First-principles data

At the GGA-PBEsol level, Nb at the Zr position in Zr₂Pd₉Ge (P4/mmm, no. 123) (1 in 4) shows a substitutional energy of 1.82 eV.
According to GGA-PBEsol, Al at the Sn position in TiV₅Sn₂ (P4̄m2, no. 115) (1 in 8) has a substitutional energy of 0.03 eV.
At the HSE level, Rb at the Cs position (18-fold site) in Cs₂PdBi₂ (C2/c, no. 15) (1 in 12) shows a substitutional energy of 0.16 eV.
According to GGA-PBEsol, Ga substituting for Zn in La2Ir4ZnGe3 (P-4m2) (1 in 4) has a substitutional energy of -0.54 eV.
At the PET-OMat-S (machine-learned potential) level, Ag substituting for Pt (next to 8 Cu and 4 Pt) in Pt5PdCu6 (P2/m) (1 in 10) shows a substitutional energy of 0.27 eV.
At the r2SCAN+rVV10 level, Ag at the Pt position in orthorhombic PtSi (Pnma, no. 62) (1 in 16) shows a substitutional energy of 2.42 eV.
According to HSE, Cu at the Pd position in MgPd₃Au₃ (P6₃/m, no. 176) (1 in 12) (remark: doubtful: it includes the strain energy of another functional's geometry) has a substitutional energy of 0.40 eV.
At the mBEEF level, Sr at the La position in Mg₉LaY₂ (R3̄m, no. 166) (1 in 4) (remark: doubtful: it includes the strain energy of another functional's geometry) shows a substitutional energy of 0.11 eV.
At the LDA level, Fe at the Ge position in NaGaGeS₄ (I4̄, no. 82) (1 in 4) (remark: doubtful: it includes the strain energy of another functional's geometry) shows a substitutional energy of 1.27 eV.
At the r2SCAN+D3(BJ) level, Bi at the S position (site 3 of 3) in ordered ZnS₀.₆Te₀.₄ (R3m, no. 160) (1 in 12) shows a substitutional energy of 3.26 eV.
At the SOGGA level, Se at the Ti position in tetragonal SrTiO₃ (1 in 8) shows a substitutional energy of 8.15 eV.
At the BEEF-vdW level, Cu at the Ag position in Sr₂Ir₃AgSn₄ (P4̄m2, no. 115) (1 in 4) (remark: doubtful: it includes the strain energy of another functional's geometry) shows a substitutional energy of -0.16 eV.
At the HSE level, Mo at the W position (15-fold site) in W₃CoB₃ (Cmcm, no. 63) (1 in 18) shows a substitutional energy of -0.22 eV.
At the PET-OMat-S+D3(BJ) (machine-learned potential) level, Bi at the Ge position in Zn₂GeO₄ (I4₁/amd, no. 141) (1 in 4) shows a substitutional energy of 2.71 eV.
At the GGA-PBEsol level, Hf at the Ti position (next to 4 Ga and 8 Ti) in Ti₂Ga (Cmcm, no. 63) (1 in 24) shows a substitutional energy of 0.45 eV.
At the rev-vdW-DF2 level, vanadium at the Sn position in 2H-SnS₂ (P3̄m1, no. 164) (1 in 9) shows a substitutional energy of -0.50 eV.
At the N12 level, Pt at the Zn position in ZnO (1 in 18) (remark: doubtful: it includes the strain energy of another functional's geometry) shows a substitutional energy of 5.53 eV.
According to HSE, Cl at the Se position in Cd₆SSe₂Te₃ (Pmm2, no. 25) (1 in 4) has a substitutional energy of 0.81 eV.
At the GGA-PBEsol level, Co at the Cr position in Ta₃Mo₄Cr (P4/mmm, no. 123) (1 in 4) shows a substitutional energy of 0.63 eV.
According to MACE-MPA-0 (machine-learned potential), Lu at the Zr position in Ti₂ZrMoC₄ (R3m, no. 160) (1 in 4) has a substitutional energy of 0.77 eV.
According to LDA, N at the C position in Sc₄CSn₂ (I4/mmm, no. 139) (1 in 5) (remark: doubtful: it includes the strain energy of another functional's geometry) has a substitutional energy of -3.17 eV.
At the rVV10 level, Se at the Te position (site 1 of 3) in Sn₅Te₆ (C2/m, no. 12) (1 in 18) shows a substitutional energy of -0.26 eV.
According to r2SCAN+rVV10+SOC, Zr at the Hf position in HfRh₃B (Pm3̄m, no. 221) (1 in 7) has a substitutional energy of 0.10 eV.
According to AM05, Ge substituting for Si in Ag2CdSiS4 (Pmn21) (1 in 4) (remark: doubtful: it includes the strain energy of another functional's geometry) has a substitutional energy of 1.01 eV.